Simulation summary

Crystal  Case  Functional  Remark  Result
SiGe (F-43m) with N on 0.926% of the Ge sites (2.2×10²⁰ cm⁻³)  ordered alloy, periodic array of neutral dopants, at the undoped r2SCAN lattice, site symmetry 3m, no spin-orbit coupling  r²SCAN  not checked against measurements  shift of the valence band maximum on doping, referenced to the host atomic cores -0.014 eV; valence-band-edge spectral weight after doping 95 %; proportion of the VBM wavefunction residing on N 0.5 %; Ev(minority spin) − Ev(majority spin) -0.011 eV; change in CBM energy due to doping, with the host atom cores as reference -0.013 eV; Bloch spectral weight of the CB edge 73 %
GaP (F-43m) with Ge replacing 3.12% of the P atoms (7.7×10²⁰ cm⁻³)  periodic neutral impurities, r2SCAN lattice of the undoped host, spin-orbit coupling neglected  r²SCAN  not checked against measurements  shift of the valence band maximum on doping, referenced to the host atomic cores 0.195 eV; valence-band-edge spectral weight after doping 86 %; proportion of the VBM wavefunction residing on Ge 9.2 %; change in CBM energy due to doping, with the host atom cores as reference 0.047 eV; Bloch spectral weight of the CB edge 99 %; Ge contribution to the conduction band minimum 0.6 %
GaN (P63mc) with Zr on 1.39% of the Ga sites (6.1×10²⁰ cm⁻³)  periodic array of neutral dopants, at the undoped r2SCAN lattice, no spin-orbit coupling  TASK on r2SCAN geometries  not checked against measurements  shift of the valence band maximum on doping, referenced to the host atomic cores -0.047 eV; valence-band-edge spectral weight after doping 97 %; proportion of the VBM wavefunction residing on Zr 0.1 %; change in CBM energy due to doping, with the host atom cores as reference -0.015 eV; Bloch spectral weight of the CB edge 99 %; Zr contribution to the conduction band minimum 0.3 %
4H polytype of SiC (P6₃mc) with lead substituted for 2.78% of its carbon atoms (1.3×10²¹ dopants per cm³)  uncharged dopants in a regular array, each on a hexagonal site next to 4 silicon atoms, r2SCAN lattice as before doping, 3m symmetry at the dopant, SOC ignored  TASK on r2SCAN geometries  not checked against measurements; another form is close in energy, and other methods may prefer it  shift of the valence band maximum on doping, referenced to the host atomic cores -0.215 eV; valence-band-edge spectral weight after doping 78 %; proportion of the VBM wavefunction residing on Pb 1.2 %; change in CBM energy due to doping, with the host atom cores as reference -0.087 eV; Bloch spectral weight of the CB edge 89 %; Pb contribution to the conduction band minimum 5.9 %